Computed values

O on V(110) under +1% strain was studied in r2SCAN (VASP, four layers), where its oxygen adsorption energy (θ = 1/4 ML) equals -5.44 eV, its differential O adsorption energy from 1/4 to 1/2 ML equals -4.86 eV, its differential adsorption energy of oxygen on going from 1/2 to 1 monolayer equals -3.92 eV and its work-function change Δφ at 1/4 monolayer equals -0.25 eV. Within the mean of r2SCAN and BEEF-vdW, O/Al/Rh/Al(111) at -4.5% strain is found to have an oxygen adsorption energy (θ = 1/4 ML) of -4.42 eV, a differential O adsorption energy from 1/4 to 1/2 ML of -4.38 eV, a differential adsorption energy of oxygen on going from 1/2 to 1 monolayer of -4.70 eV, a work-function change Δφ at 1/4 monolayer of 0.25 eV, an ω_⊥ of adsorbed O at θ = 1/4 ML of 479 1/cm and an energy change ΔE for reversing the order of the top two layers beneath an oxygen adlayer of 2.3 eV per atom. In for Si in plane 4 (site 1, with 4 Si as neighbours) at a contact of amorphous Ti0.50Si0.50 on Si, sample 11 was studied in r2SCAN (VASP, relaxed), where its dopant segregation energy referenced to the bulk equals -0.77 eV, its ΔSBH for electrons equals 0.400 eV and its ΔV on dopant incorporation equals 7.23 Å^3. a (10-12) grain boundary in ruthenium with oxygen occupying interstice 1 and replacing the host atom at the spacious site was studied in r2SCAN, where its average segregation energy per defect equals -1.51 eV, its grain boundary energy per unit area equals -1.82 J/m^2, its excess free volume equals 1.19 Å and its specific resistance equals 0.8853 fΩ m². Within r2SCAN (our DFT code), a Σ5(210) GB in Co with interstitial B at site 1 is found to have an average segregation energy per defect of -2.25 eV and a grain boundary energy per unit area of -1.15 J/m^2. Within PET-MAD (a learned potential, unrelaxed), B for Si in plane 2 (site 1, with 1 Ti and 4 Si as neighbours) at a contact of amorphous Ti0.50Si0.50 on Si, sample 11 is found to have a dopant segregation energy referenced to the bulk of -0.0715 eV. N migration along the Si⁰-Si²⁺-O path at the Si(001)/SiO2 interface under -2.0% strain (model B, entry 30, Si-Si bond length 2.37 Å, Si-O-Si bond angle 143°) was studied in PET-MAD (a learned potential), where its energy difference for the hop (final minus initial) equals 4.20 eV and its E_mig equals 4.74 eV. the insertion of AlCl into H3Si-OH was studied in OrbMol (a learned potential, on PBE0 structures), where its complex binding energy equals 34.63 kJ mol⁻¹, its insertion barrier height equals 54.72 kJ mol⁻¹ and its Δ_rE equals -112.85 kJ mol⁻¹. a Σ11(332) CSL boundary in Cu with C occupying interstice 1 in a 2-fold enlarged cell was studied in PET-MAD (a learned potential), where its average segregation energy per defect equals -0.909 eV and its excess free volume equals 0.283 Å. Within a tunnelling model on HSE06+SOC, sulfur replacing silicon at site 1 (surrounded by 2 Ge and 2 Si) in atomic layer 1 of sample 11 of an amorphous Ti0.50(Si,Ge)0.50 contact on Si0.5Ge0.5 is found to have a log base 10 of the area-specific contact resistance in Ω cm² of -8.63. Within a tunnelling model on HSE06+SOC, the As-doped a-Ni0.50Si0.50/Si contact (sample 4, dopant on Si site 3 in plane 2, with 4 Si neighbors) is found to have a log base 10 of the area-specific contact resistance in Ω cm² of -9.11. Within PET-MAD (a learned potential, unrelaxed), the Sn-for-Si substitution at plane 3, site 1 (4-fold coordinated by Si) in wide sample 7 of the a-Ti0.50Si0.50-on-Si contact is found to have a dopant segregation energy referenced to the bulk of 0.273 eV. Se for Si in plane 2 (site 1, with 4 Si as neighbours) at a contact of amorphous Ti0.50Si0.50 on Si, sample 21 was studied in a tunnelling model on r2SCAN (our DFT code, unrelaxed), where its log base 10 of the area-specific contact resistance in Ω cm² equals -9.52. Within r2SCAN (VASP, relaxed), the B-for-Si substitution in layer 2 of wide a-Ti0.50(Si,Ge)0.50/Si0.5Ge0.5 interface sample 9 (site 1, NN: 3 Ge + 1 Si) is found to have a dopant segregation energy referenced to the bulk of -0.0638 eV, a ΔSBH for electrons of 0.165 eV and a ΔV on dopant incorporation of -11.0 Å^3. Within PET-MAD (a learned potential), O migration along the Si⁰–Si²⁺–O path at the Si(001)/SiO2 interface (model B, entry 48, Si–Si distance 2.37 Å, Si–O–Si angle 151°) is found to have an energy difference for the hop (final minus initial) of 5.30 eV and an E_mig of 5.48 eV. Te diffusing via the O-Si⁴⁺-O path in amorphous SiO2 at a strain of +2.0% (model A, site 1, Si-O-Si bond angles of 119° and 138°) was studied in HSE06, where its defect formation energy E_form, taking the atom in crystalline silicon as the reference equals 1.48 eV, its energy difference for the hop (final minus initial) equals -0.0654 eV and its E_mig equals 0.374 eV. Within r2SCAN (VASP, on a learned potential's structure), Al diffusing via the O-Si⁴⁺-O path in amorphous SiO2 at a strain of -4.0% (model A, site 79, Si-O-Si bond angles of 137° and 138°) is found to have an energy difference for the hop (final minus initial) of 0.512 eV and an E_mig of 1.62 eV. Within LDA (SIESTA, unrelaxed, basis: double-ζ polarised, transmission mesh ang: 130), the S-doped Cu Σ27(115) grain boundary (open substitutional site) is found to have a specific resistance of 0.4689 fΩ m². Within LDA (SIESTA, on a learned potential's structure, single-ζ), the Ru(11-21) GB with C_i at site 1 is found to have a specific resistance of 0.6326 fΩ m². Within PET-MAD (a learned potential), the P jump via O-Si⁴⁺-O (Si(110)/SiO2 interface, model C, around site 31, ∠Si-O-Si 156°/168°) is found to have a defect formation energy E_form, taking the atom in crystalline silicon as the reference of 4.47 eV and an energy difference for the hop (final minus initial) of -0.548 eV. the amorphous Ti0.50(Si,Ge)0.50 contact to Si0.5Ge0.5 with Si replaced by Sb at film site 6 (sample 12, neighbouring atoms 4 Ti, 1 Ge and 1 Si) was studied in a tunnelling model on HSE06+SOC, where its log base 10 of the area-specific contact resistance in Ω cm² equals -8.48. the P-doped a-Co0.50Si0.50/Si contact (sample 1, dopant on Si site 1 in plane 5, with 4 Si neighbors) was studied in a tunnelling model on HSE06+SOC, where its log base 10 of the area-specific contact resistance in Ω cm² equals -9.38. a Σ13(134) Mo grain boundary with C at interstitial site 1 and substitutional S at the tight site was studied in PET-MAD (a learned potential), where its average segregation energy per defect equals -1.38 eV, its grain boundary energy per unit area equals -0.00959 J/m^2 and its excess free volume equals 0.726 Å. O on Zr(0001) was studied in HSE06 (VASP), where its oxygen adsorption energy (θ = 1/4 ML) equals -6.21 eV and its work-function change Δφ at 1/4 monolayer equals -0.22 eV. Within PET-MAD (a learned potential), Tl hopping along Sn(for Si¹⁺)-O-Si⁴⁺ at a Si(110)/SiO2 interface, model A (across 33: Si-O-Si 160°) at -3.8% strain is found to have a defect formation energy E_form, taking the atom in crystalline silicon as the reference of 0.0668 eV and an energy difference for the hop (final minus initial) of 1.18 eV. Within r2SCAN-D4 (Psi4), COF2 exchanging with F3Si-OCF3 is found to have an activation energy barrier of 1.426 eV and a reaction energy of -0.435 eV. Within PET-MAD (a learned potential), the Si diffusion step along Si(0)-Si(II)-O at the Si(111)-SiO2 boundary strained by +5.0% (structure A, entry 74, 2.41 Å Si-Si bond, 150° Si-O-Si angle) is found to have a defect formation energy E_form, taking the atom in crystalline silicon as the reference of 2.19 eV and an E_mig of 1.22 eV. Within r2SCAN (VASP, relaxed), the P-on-Si substitution with 2 Ti, 2 Ge and 2 Si neighbours at the a-Ti0.33(Si,Ge)0.67-on-Si0.5Ge0.5 contact (layer 1, site 2, sample 4) is found to have a dopant segregation energy referenced to the bulk of -0.881 eV, a ΔSBH for electrons of -0.119 eV and a ΔV on dopant incorporation of 0.507 Å^3. S replacing Si in atomic plane 1 of the interface between amorphous Ti0.50Si0.50 and Si (site 7, coordinated to 4 Ti and 3 Si, wide sample 4) was studied in a tunnelling model on r2SCAN (VASP, unrelaxed), where its log base 10 of the area-specific contact resistance in Ω cm² equals -9.38. Within PET-MAD (a learned potential), O2 on Pt(111), with oxygen at 3/8 ML, beside the pair is found to have an activation energy for O2 dissociation of 0.00 eV and an O2 adsorption energy (dissociative) of -1.88 eV. Within HSE06 (VASP), oxygen adsorbed on a single atomic layer of tungsten on rhenium (0001) is found to have an oxygen adsorption energy (θ = 1/4 ML) of -4.09 eV. Within PET-MAD (a learned potential), O/Al(1 ML)/Pt/Ru(0001) (ε = -0.5%) is found to have an oxygen adsorption energy (θ = 1/4 ML) of -5.29 eV, a differential O adsorption energy from 1/4 to 1/2 ML of -5.83 eV, a differential adsorption energy of oxygen on going from 1/2 to 1 monolayer of -6.20 eV and an ω_⊥ of adsorbed O at θ = 1/4 ML of 478 1/cm.